First-principles data

Task: estimate the r2SCAN meta-GGA result for Y2Ru3PtSi4 (P-4m2).
Answer: number of electrons in occupied 4d states per Y atom 2.0, band center ε_4d − E_F of occupied Y states -2.86 eV, number of electrons in occupied 4d states per Ru atom 7.5, band center ε_4d − E_F of occupied Ru states -2.63 eV, number of electrons in occupied 5d states per Pt atom 8.9 and band center ε_5d − E_F of occupied Pt states -4.83 eV

Q: What does r²SCAN+rVV10 give for Li2Sn5Cl12 (C2/m)?
A: The number of electrons in occupied 5s states per Sn atom is 1.9, the tin 5s band centre (filled states only, valence band top at zero) is -4.94 eV, the number of electrons in occupied 5p states per Sn atom is 1.3, the number of electrons in occupied 3p states per Cl atom is 5.5 and the chlorine 3p band centre (filled states only, valence band top at zero) is -2.91 eV.

Task: estimate the r2SCAN meta-GGA result for barium gallium aluminum germanide (Ba3GaAlGe2) (No. 44).
Answer: number of electrons in occupied 5p states per Ba atom 6.0, band center ε_5p − E_F of occupied Ba states -13.99 eV, number of electrons in occupied 4s states per Ga atom 1.2, band center ε_4s − E_F of occupied Ga states -6.43 eV, number of electrons in occupied 4p states per Ga atom 2.6 and band center ε_4p − E_F of occupied Ga states -2.46 eV

Task: estimate the r2SCAN meta-GGA result for Ba8Pd2PtIn intermetallic (No. 10).
Answer: number of electrons in occupied 5s states per In atom 1.8, band center ε_5s − E_F of occupied In states -5.11 eV, number of electrons in occupied 5p states per In atom 3.2 and band center ε_5p − E_F of occupied In states -0.81 eV

Q: What does r2SCAN meta-GGA give for Ca3Ir4Ga7 intermetallic (No. 12)?
A: The number of electrons in occupied 5d states per Ir atom is 8.3, the band center ε_5d − E_F of occupied Ir states is -2.60 eV, the number of electrons in occupied 4s states per Ga atom is 1.2, the band center ε_4s − E_F of occupied Ga states is -6.73 eV, the number of electrons in occupied 4p states per Ga atom is 2.2 and the band center ε_4p − E_F of occupied Ga states is -3.48 eV.

Task: estimate the r2SCAN meta-GGA result for CeMg (P4/mmm).
Answer: number of electrons in occupied 5d states per Ce atom 2.7, band center ε_5d − E_F of occupied Ce states -1.12 eV, number of electrons in occupied 4f states per Ce atom 1.1 and band center ε_4f − E_F of occupied Ce states -0.47 eV

Task: estimate the r2SCAN meta-GGA result for scandium titanium tin carbide (Sc2Ti4Sn3C3) (No. 15).
Answer: number of electrons in occupied 3d states per Sc atom 1.9, number of electrons in occupied 3d states per Ti atom 2.8, band center ε_3d − E_F of occupied Ti states -2.37 eV, number of electrons in occupied 5s states per Sn atom 1.5, band center ε_5s − E_F of occupied Sn states -7.54 eV and number of electrons in occupied 5p states per Sn atom 2.9

Task: estimate the r2SCAN meta-GGA result for YGa5Al intermetallic (No. 123).
Answer: number of electrons in occupied 3p states per Al atom 2.1 and band center ε_3p − E_F of occupied Al states -4.18 eV

Task: estimate the r2SCAN meta-GGA result for NaLi2LaAs2 (P-3m1).
Answer: number of electrons in occupied 5d states per La atom 1.9, number of electrons in occupied 4f states per La atom 0.2, lanthanum 4f band centre (filled states only, valence band top at zero) -1.13 eV, number of electrons in occupied 4s states per As atom 1.6, arsenic 4s band centre (filled states only, valence band top at zero) -9.72 eV and number of electrons in occupied 4p states per As atom 4.4

Q: What does r²SCAN+U give for cesium thallium uranium chloride (CsTlUCl6) (No. 163)?
A: The number of electrons in occupied 5f states per U atom is 2.7, the uranium 5f band centre (filled states only, valence band top at zero) is -0.79 eV, the number of electrons in occupied 3p states per Cl atom is 5.4 and the chlorine 3p band centre (filled states only, valence band top at zero) is -2.38 eV.

Task: estimate the r²SCAN+U result for Co5Cu3Sr7BaO24 (No. 8).
Answer: number of electrons in occupied 5p states per Ba atom 5.9, band center ε_5p − E_F of occupied Ba states -9.93 eV, number of electrons in occupied 3d states per Cu atom 8.9, band center ε_3d − E_F of occupied Cu states -3.44 eV, number of electrons in occupied 3d states per Co atom 6.8 and band center ε_3d − E_F of occupied Co states -4.81 eV

Q: What does r2SCAN meta-GGA give for CaScZn4 intermetallic (No. 216)?
A: The number of electrons in occupied 3d states per Sc atom is 2.2, the band center ε_3d − E_F of occupied Sc states is -1.28 eV, the number of electrons in occupied 3d states per Zn atom is 10 and the band center ε_3d − E_F of occupied Zn states is -7.36 eV.

Task: estimate the r2SCAN meta-GGA result for lanthanum indium nitride (La4InN) (No. 63).
Answer: number of electrons in occupied 5d states per La atom 2.0, band center ε_5d − E_F of occupied La states -1.41 eV, number of electrons in occupied 4f states per La atom 0.1, band center ε_4f − E_F of occupied La states -1.61 eV, number of electrons in occupied 5s states per In atom 1.2 and band center ε_5s − E_F of occupied In states -5.23 eV

Task: estimate the r2SCAN meta-GGA result for Y2Ru3Ge (R-3m).
Answer: number of electrons in occupied 4p states per Ge atom 2.9 and band center ε_4p − E_F of occupied Ge states -3.80 eV

Q: What does r2SCAN meta-GGA give for Eu2As6O11 (No. 1)?
A: The number of electrons in occupied 4p states per As atom is 1.7, the arsenic 4p band centre (filled states only, valence band top at zero) is -7.14 eV, the number of electrons in occupied 2p states per O atom is 4.6 and the oxygen 2p band centre (filled states only, valence band top at zero) is -6.33 eV.

Q: What does r²SCAN+rVV10 give for CsKPo (Pnma)?
A: The number of electrons in occupied 5p states per Cs atom is 6.0, the cesium 5p band centre (filled states only, valence band top at zero) is -8.68 eV, the number of electrons in occupied 3p states per K atom is 6.0, the potassium 3p band centre (filled states only, valence band top at zero) is -13.85 eV, the number of electrons in occupied 6p states per Po atom is 5.3 and the polonium 6p band centre (filled states only, valence band top at zero) is -0.39 eV.